Formula; System; Method; Intrinsic atomic orbital charge on Sn [e]; Mean intrinsic atomic orbital charge per NH2OH ligand [e]; Mean intrinsic atomic orbital charge per water ligand [e]; Intrinsic atomic orbital charge on the most positive H [e]
[Sn(NH₂OH)₂(H₂O)₂]²⁺ in aqueous solution; "distorted seesaw, singlet, ligand bound by 2 O on N, protonated at amine N ×2; ligand, in any protonation state: hydroxylamine"; ωB97M-V/SMD//B3LYP-D4 with no outer waters; 1.18; 0.26; 0.15; 0.435